Computed values

Crystal & System & Functional & Remark & Result \\
\hline
Si0.5Ge0.5(100), with OH on each dimer's Si and H on its Ge, on alternate sides of the row & B atom (bonded to 3 Cl, and to O of the surface) of intact adsorbed BCl3, coverage 0.82 per nm² & r2SCAN+rVV10 & one random arrangement of the alloy & shortest B–Cl bond 1.81 Å; largest bonded B–Cl distance 1.86 Å; B–O bond length to the surface 1.54 Å; height h above the top non-H atom of the adsorbate-free slab 0.8 Å \\
TiN(111), with a full layer of NH in the places of the next N & B atom (bonded to 3 Cl, and to N of the surface) of intact adsorbed BCl3, coverage 1.08 per nm² & r2SCAN+rVV10 & an idealized termination & shortest B–Cl bond 1.88 Å; largest bonded B–Cl distance 1.92 Å; B–N bond length to the surface 1.54 Å; height h above the top non-H atom of the adsorbate-free slab 1.9 Å \\